Simulation summary

r²SCAN run on tetragonal ordered Sn0.25Si0.25Ge0.5 (#115) finished: a-axis length = 4.108 Å, cell length c = 5.862 Å, mass per unit volume = 4.901 g cm⁻³, avg. NN distance r_NN = 2.485 Å
r²SCAN run on cubic Li2PtSb (#216) finished: E_form = -0.73 eV/atom
PBEsol run on hexagonal ordered Ta0.25Nb0.75N (#187) finished: a-axis length = 5.864 Å, cell length c = 2.860 Å, mass per unit volume = 10.05 g cm⁻³, avg. NN distance r_NN = 2.208 Å, smallest first-neighbour distance of niobium = 2.213 Å, maximum first-shell Nb–neighbour separation r_max = 2.224 Å
PET-MAD-S 1.6 (machine-learned potential) run on W4Mo3 (Fmm2), -2% uniaxial strain along [010] finished: E_strained − E_unstrained = 5.866 meV/atom, stress along the uniaxial loading direction (positive for tension) = -5.867 GPa